Ca6NPt2 (C2/m) by r2SCAN => bulk elastic modulus 42 GPa
Ta3Te2 (I4/mmm) by vdW-DF3-opt2 => calculated density 11.92 g/cm³, E_hull (compound itself excluded from the hull) 4 meV atom⁻¹, density of states at the Fermi level 0.50 per eV per atom